Calculated properties

Calculations on Y2Cr2C3 [No. 12] with rMS-RPBEl yield a density of states N(E) averaged over approximately EF ± 0.2 eV of 0.638 states/eV per atom.
With GGA-PBEsol, we obtain for a neutral Nb vacancy defect (VNb) (next to 1 Al, 7 Mo and 6 Nb) in Nb6Mo5Al [No. 12] (24-atom cell, from the pure elements) a defect formation energy of 4.23 eV.